DFT results

Pb2BiTe2Se2 [C2/m] | r2SCAN+rVV10 | volume: 32 Å³ per atom
BiGaO$_6$Te [P312] | r2SCAN meta-GGA | density: 7.21 g/cm³ | energy above competing phases: -19 meV/atom | cohesive energy: 4.20 eV/atom
Ba$_2$Cu$_4$O$_8$Y (Y124) | r2SCAN, with independent particles | film's extinction coefficient k at 365 nm: 0.58 | film's refractive index n at 365 nm: 1.53
Ba$_3$NiO$_4$ [R3c] | derived from displacements and Berry phases for the dielectric response (r2SCAN) | lowest polar vibration: 67 cm⁻¹
AgLa$_4$Te$_3$ [P2/c] | r2SCAN+rVV10 | volume: 33 Å³ per atom
CoSSb [P2$_1$3] | PBEsol, with HSE06's band energies | acoustic phonons' share of the electrons' resistance, to the nearest 5%: 5 % | momentum relaxation time of electrons: 41 fs | electron mobility from full matrix elements, along the best axis: 47 cm²/(V s) | size of the Seebeck coefficient with 10¹⁸ electrons per cm³, by that model: 590 μV/K | electrons' density-of-states mass on HSE06's bands: 2.95 mₑ | acoustic phonons' share of the holes' resistance, to the nearest 5%: 5 %
O$_{12}$RuSm$_6$ [R$\bar{3}$] | r2SCAN meta-GGA | volume: 14 Å³ per atom
trigonal CrLaTeO₆ [P3̄1c] | r2SCAN meta-GGA | shear modulus: 59 GPa | Young's modulus: 157 GPa
Cu$_4$Si$_2$Y [Cmmm] | r2SCAN meta-GGA | density: 6.55 g/cm³ | energy above competing phases: 35 meV/atom | cohesive energy: 4.56 eV/atom | states at Fermi level: 0.27 per eV per atom
MoN$_3$Y [C2/c] | r2SCAN meta-GGA | ratio of r2SCAN's gap to the mean electron mass: 1.41 eV/mₑ
Se$_2$Ta [P$\bar{6}$m2] | r2SCAN+rVV10 | formation energy: -0.9 eV per atom
Pb2La4I3 [P-3m1], start: r²SCAN | G0W0@r2SCAN | quasiparticle weight Z at the Fermi level by G0W0 from r2SCAN: 0.64 | narrowing of the bands at the Fermi level by G0W0 from r2SCAN: -34 % | occupied bandwidth by G0W0 from r2SCAN: 2.44 eV
La$_4$Te$_3$Zn [Pm$\bar{3}$m] | r2SCAN+rVV10 | calculated band gap: 0.0 eV
Al$_2$Fe$_3$O$_{12}$Si$_3$ [Ia$\bar{3}$d] | r2SCAN+U, with HSE06's ε∞ | highest vibration at Γ, with the longitudinal shift: 1041 cm⁻¹
BaO$_6$Ru$_2$ [P$\bar{3}$1m] | r2SCAN+DMFT at 600 K with no U on the anions, paramagnetic, from the conductivity under 0.5 eV (remark: as a metal, which may be false) | plasma energy of the conductivity under 0.5 eV by DMFT: 2.36 eV
Ag$_2$CdS$_4$Si [I$\bar{4}$2m] | r2SCAN meta-GGA | density: 4.51 g/cm³ | energy above competing phases: 14 meV/atom | cohesive energy: 3.47 eV/atom